{"compound": "fifth transition state in the aqueous cleavage of the Si-N bond of Si(SiH3)2(NH2)-NHSiH3 (a cluster model of silicon-rich nitride) by HF2⁻", "system": "3 further explicit waters, etchant at 1 mol/L, associative path; at this point: Si-N breaks", "method": "ωB97M-V/SMD//B3LYP-D4", "Si–N(leaving group) Wiberg bond index": 0.19, "IAO net charge q(Si) of the central atom [e]": 1.20, "IAO atomic charge on the departing N atom [e]": -0.96}
{"compound": "corundum (alumina)", "system": "interstitial Ir atom (Ir_i), charge +2, spin 1/2, about Ci symmetry, nucleus: Al with 6 O at 1.78 to 2.15 Å, 2.29 Å from the atom with the most spin, mean of 2 alike", "method": "r²SCAN on HSE06 geometries", "remark": "the isotropic part lacks core polarization", "isotropic ²⁷Al HFCC [MHz]": -8.10, "²⁷Al anisotropic hyperfine constant b (A∥ = a + 2b) [MHz]": 0.86}